DFT results

Q: What does RPBE ΔSCF on r²SCAN+rVV10 geometries give for a surface Co atom (bonded to 9 Co, and to N of the adsorbate; 0.2 Å above the adsorbate-free surface's top heavy atom; one of 2 alike) beside intact adsorbed SiMe2(NMe2)2 on bare Co(0001) (coverage 1.19 per nm²) (remark: its lab check passed, but had no case like this; about the mean of a spin-split line)?
A: The core-level Co 2p3/2 binding-energy shift (relative to the substrate's own line) is -0.17 eV.

Q: What does r²SCAN ΔSCF on r²SCAN+rVV10 geometries give for a surface Co atom (bonded to 7 Si, and to N of the adsorbate; 0.6 Å below the adsorbate-free surface's top heavy atom) beside intact adsorbed Co(CO)3(NO) on pristine CoSi2(111) terminated by a complete Si–Co–Si triple layer (coverage 0.91 per nm²) (remark: its lab check passed, but had no case like this; at best metastable, as a reacted form is lower)?
A: The core-level Co 2p3/2 binding-energy shift (relative to the substrate's own line) is 0.02 eV, the initial-state part of the Co 2p3/2 shift (relative to the substrate's own line) is 0.19 eV and the final-state (screening) part of the Co 2p3/2 shift (relative to the substrate's own line) is -0.17 eV.

Q: What does RPBE ΔSCF on r²SCAN+rVV10 geometries give for a Co atom (bonded to N and 3 C) of gaseous tricarbonyl(nitrosyl)cobalt (Co(CO)3(NO)) (isolated molecule) (remark: less sure for a transition metal in a compound)?
A: The core-level Co 2p3/2 binding-energy shift (relative to Co bonded to 7 C in gaseous CoCp(CO)2) is 1.24 eV.